First-principles data

formula & symmetry & case & functional & remark & result \\
\hline
atomic O adsorbed on amorphous Al2O3 with 7.2 OH per nm² & - & coverage 0.90 per nm² & r2SCAN+rVV10 & one small patch, and a learned potential made the glass; the surface is metastable, as it has a lower form; at best metastable, as a reacted form is lower in r2SCAN+rVV10; a bond of the surface opens & Q_Bader(adsorbate), net -0.76 e; change in vacuum level on adsorption 0.06 eV; magnitude of the net Hirshfeld spin moment on the adsorbate 0.00 μ_B \\
amorphous Ta2O5 with 4.7 OH per nm² & - & inhibitor layer of 3-hexyne (bound by hexyne + H* → C6H11*), 1.27 nm² cell & r2SCAN+rVV10 & this method missed its lab check on layers' densities and losses; one patch of a glass that a learned potential made; the slab has a lower form; this layer may not form & reaction energy per molecule for raising the grafting density from 0 to 0.8 nm⁻² -2.00 eV; reaction energy per molecule for raising the grafting density from 0.8 to 1.6 nm⁻² -1.95 eV; reaction energy per molecule for raising the grafting density from 1.6 to 2.4 nm⁻² -1.78 eV; reaction energy per molecule for raising the grafting density from 2.4 to 3.1 nm⁻² -1.78 eV; reaction energy per molecule for raising the grafting density from 3.1 to 3.9 nm⁻² -1.31 eV \\
SiH3OC(CH3)(CHC(CH3)(O))/Ru(10-11) & - & - & detailed balance with unit sticking on r2SCAN+rVV10//rev-vdW-DF2 & the same calculation in rev-vdW-DF2 missed its lab check on binding energies; a lower, chelated state may have been missed; some starts fell apart, so it may be short-lived & log10(kd/s⁻¹) for desorption at 200 °C 3.4; log10(kd/s⁻¹) for desorption at 300 °C 5.9; log10(kd/s⁻¹) for desorption at 400 °C 7.6 \\
amorphous InGaZnO4 with an O vacancy & - & realization no. 2 of the 168-atom cell & r2SCAN + transition-state theory & a learned potential made the glass; not checked against measurements & log₁₀(D / cm² s⁻¹) at 100 °C for EF = E_CBM, including trapping at q = 0 -16.8; log₁₀(D / cm² s⁻¹) at 200 °C for EF = E_CBM, including trapping at q = 0 -13.6; log₁₀(D / cm² s⁻¹) at 300 °C for EF = E_CBM, including trapping at q = 0 -11.6; log₁₀(D / cm² s⁻¹) at 400 °C for EF = E_CBM, including trapping at q = 0 -10.2 \\
rock-salt titanium nitride & - & - & RPBE & not checked against measurements & ρλ at constant λ 6.13 ×10⁻¹⁶ Ω m² \\
Pd2B & No. 58 & - & r2SCAN & not checked against measurements & specific Sharvin conductance, (111) plane 0.557 ×10¹⁵ S/m²; ⟨G/A⟩ in the ballistic limit, averaged over all plane normals 0.629 ×10¹⁵ S/m² \\
bare Ir(111) & - & C atom (bonded to 2 H and 2 C; one of 2 alike) of intact adsorbed (1,3-cyclohexadiene)(methylcyclopentadienyl)iridium, coverage 0.98 per nm² & r2SCAN+rVV10 & partly dissociated, with a bond stretched by over 18% & length of the shortest carbon–hydrogen bond 1.09 angstrom; length of the longest carbon–hydrogen bond 1.10 angstrom; C-C bond length (min) 1.51 angstrom; longest C–C bond length 1.54 angstrom; z coordinate relative to the highest non-hydrogen atom of the slab without adsorbate 5.2 angstrom \\
gas-phase dissociative ionization e⁻ + MgMe(NH2) → MgMe⁺ + NH2 + 2 e⁻ & - & - & PBE0-D3(BJ)//ωB97X-D3(BJ) & not checked against measurements & minimum energy thermochemically required for the reaction at 0 K 10.09 eV \\
a-SiO2 with 4.1 F/nm² & - & reaction F* + aniline → NHPh* + HF, in-plane cell area 1.45 nm² & ωB97M-V//r2SCAN+rVV10 & r2SCAN+rVV10 missed its lab check on barriers; one patch of a glass that a learned potential made; the slab has a lower form & energy barrier with respect to the adsorbed state 1.51 eV; ΔE‡ relative to the separated reactants 0.73 eV \\
O interstitial in an amorphous In-Ga mixed oxide (In:Ga = 3:1 by moles of metal) & - & at a site where it rests at charge 0 as a peroxide ion, with O bonded to In at 2.11 Å, In at 2.13 Å, and O bonded to In at 2.12 Å, Ga at 2.14 Å, Fermi level at the conduction band minimum, against ½O2 & DD-PBE0 & a learned potential made the glass; not checked against measurements, and a related check on crystals missed; a single hole may be bound too weakly; one site in one model & defect formation energy E^f[X^q] for q = -1 0.70 eV \\
otherwise H-terminated Si(001)-(2×1) & - & reaction F* + H* → HF(g) (recombinative desorption) at the two atoms of one dimer (Ge-F and Ge-H), in-plane supercell area 2.36 nm² & transition-state theory on RPBE//r2SCAN+rVV10 & r2SCAN+rVV10 missed its lab check on barriers & log10 of the rate coefficient for crossing the barrier, in s⁻¹, at 400 °C 1.0; log10 of the rate coefficient for crossing the barrier, in s⁻¹, at 600 °C 3.8; log10 of the rate coefficient for crossing the barrier, in s⁻¹, at 800 °C 5.6; log10 of the rate coefficient for crossing the barrier, in s⁻¹, at 1000 °C 6.8 \\
HfS2 bilayer with antiparallel layers shifting laterally from AbC AcB to AbC BaC stacking order & - & compressed along the stacking direction at 8 GPa, stacking written bottom first, anions in caps & r2SCAN+rVV10 & not checked against measurements & C11 component of the monolayer's 2D stiffness tensor 90.8 N/m; C12 component of the monolayer's 2D stiffness tensor 16.0 N/m \\
diamond cubic silicon & No. 227 & H-Pd pair (H_i–Pd_Si), charge +1, Cs symmetry, local vibrational mode: the highest of 2, mainly a stretch of Pd-H & RPBE at r2SCAN's lattice & - & harmonic mode frequency ω (64-site supercell, Brillouin zone sampled at one point) 1448 cm⁻¹ \\
wurtzite GaN & P63mc & Sb on N's site, charge +1, spin 1/2, about C1 symmetry, nucleus: Ga with 4 N at 1.92 to 1.96 Å, 5.01 Å from the atom with the most spin & HSE06 & the isotropic part lacks core polarization & ⁶⁹Ga isotropic hyperfine coupling 11.7 MHz; axial hyperfine coupling constant b of ⁶⁹Ga (with A∥ = a + 2b) 4.10 MHz \\
HZO & No. 7 & substitutional Mg impurity at the Hf site, polar orthorhombic phase, Hf and Zr in alternate (001) planes, charge -1, spin 1/2, about C1 symmetry, nucleus: Zr with 7 O at 2.01 to 2.28 Å, 2.28 Å from the atom with the most spin & r2SCAN on HSE06 geometries & the isotropic part lacks core polarization; in a test radical the isotropic part was over 25% off the all-electron value & ⁹¹Zr anisotropic hyperfine coupling constant b (A∥ = a + 2b) 0.26 MHz \\
gas-phase reaction Al(CH3CH(CH2)CH3)2(acac) → Al(CH3C(O)CHC(CH2)O)(CH3CH(CH2)CH3) + CH3CH(CH3)CH3 & - & acac: acetylacetonate & rev-vdW-DF2//PBE0-D3(BJ) & not checked against measurements & heat of reaction, ΔH, at 298 K 86.4 kJ mol⁻¹ \\